With LDA+U, we obtain for Ti2NbMoO8 in C2/m (at 8 GPa) a calculated Eg of 0.0 eV.
With optB88-vdW, we obtain for ordered Sc0.5In0.5N in R-3m (-3.6% biaxial strain in the (0001) plane) an average volume per atom of 12 A^3/atom.
Calculations on a two-dimensional structure of P (+0.8% biaxial strain in its plane) with vdW-DF-C09 (remark: without LO-TO splitting) yield a top zone-centre optical mode of 456 cm-1.
With r2SCAN, we obtain for SrPbTi2O6 in P4/mmm (+1.5% biaxial strain in the (001) plane, other dimensions held) a calculated Eg of 2.2 eV. When Pb0.5Sr0.5TiO3 (alloy) is measured, the optical gap is 3.55 eV (film).
With r2SCAN, we obtain for MoHfTi2C4 in P2/m an average volume per atom of 11 A^3/atom.
Calculations on ordered Cs0.5K0.5 in Pm-3m (-3% biaxial strain in the (001) plane, other dimensions held) with r2SCAN yield a calculated Eg of 0.0 eV.
Calculations on 6H-SiC (+4.5% biaxial strain in the (0001) plane) with GFN1-xTB (tight binding) yield a calculated Eg (direct) of 2.916 eV. Measurements on unstrained SiC (3C, F-43m) find a smallest direct gap of 6.0 eV (298 K).
With r2SCAN+rVV10, we obtain for Bi2GaTl in P4/mmm an average DOS within approximately ±0.2 eV of the Fermi level of 0.565 states/eV per atom.
Calculations on MnRb2Te2 in Ibam with PBEsol yield a highest spin moment of any atom of 4.113 Bohr magnetons.
Calculations on Sb4SeTe5 in Cm with PBE+D3(BJ) yield a lattice constant a of 14.97 angstrom, a b lattice parameter of 4.196 angstrom, a c lattice constant of 9.654 angstrom, a theoretical density of 6.623 g/cm³, a mean nearest-neighbour distance of 2.852 angstrom and a β angle of the conventional unit cell of 95.16 °.
Calculations on ordered Mg0.5Cd0.25Zn0.25O in C2/m with PBEsol yield an average volume per atom of 10 A^3/atom.
With PBEsol, we obtain for ordered Hf0.25Zr0.25Ti0.5W2 in P3m1 (+2.4% biaxial strain in the (0001) plane) an average DOS within approximately ±0.4 eV of the Fermi level of 0.594 states/eV per atom.
Calculations on NiPtGeSi in Pm (+1.2% biaxial strain in the (001) plane) with PBE yield an average DOS within approximately ±0.2 eV of the Fermi level of 0.350 states/eV per atom, an E_strained − E_unstrained of 2.810 meV atom⁻¹ and a mean biaxial stress (tension positive) of 2.576 GPa.
With PBE, we obtain for La4N2Se3 in Pnnm (on the lattice of La4N2S3) a me* of 0.89 m₀.
With PBE, we obtain for In2Zn2O5 in P63/mmc a lattice constant a of 3.477 angstrom, a c lattice constant of 23.17 angstrom, a theoretical density of 6.030 g/cm³ and a mean nearest-neighbour distance of 2.043 angstrom. Experiment gives it a = 3.376, c = 23.15 Å ((1,2)-type).
With PBE, we obtain for SnPdNiAu in P3m1 (-3% biaxial strain in the (11-20) plane, other dimensions held) an average DOS within approximately ±0.2 eV of the Fermi level of 0.467 states/eV per atom, an E_strained − E_unstrained of 27.13 meV atom⁻¹ and a mean biaxial stress (tension positive) of -8.393 GPa.